Computed values

Formula & Space group & Theory & Remark & Theoretical band gap [eV] \\
\hline
murchisite (Cr5S6) & P-31c & OFR2 & not the ground state & 0.00 \\
Cd$_{2}$CuC$_{10}$N$_{4}$O$_{8}$H$_{14}$Cl$_{4}$ & #2 & DFT-HSE06 & doubtful: two programs disagree under PBEsol & 3.95 \\
CuAgB$_{2}$S$_{4}$ & #82 & HSE12 & - & 3.24 \\
NaPbCoH$_{6}$ & #216 & DFT-PBEsol & - & 1.08 \\